crystal & symmetry & case & functional & result \\
\hline
MnAl$_{2}$Te$_{4}$ & I$\bar{4}$2m, tetragonal & +3.38% shear strain between [001] and [110] & HISS & computed band gap 2.36 eV \\
TlHSe & P$\bar{1}$, triclinic & - & HSE06+D3(BJ) & lowest optical phonon at the zone centre (negative if imaginary) 28.05 cm⁻¹ \\